We ran hybrid DFT (HSE06) on CuGaW₄ [I422, No. 97] and found that its lowest optical-branch frequency at the BZ center (negative for an imaginary mode) is 62.36 cm-1.

We ran DFT (r2SCAN) on Hf₅Mo [Cmmm, No. 65] and found that its electronic DOS in a window of about ±0.4 eV centered on the Fermi energy is 0.971 states/eV per atom.

We ran BLYP on GaSi₅ [P6̄m2, No. 187] and found that its electronic DOS in a window of about ±0.2 eV centered on the Fermi energy is 0.439 states/eV per atom.

We ran DFT (PBEsol) on Cl₂Cs₄O [I4/mmm, No. 139] and found that its average electron effective mass is 0.44 m_e.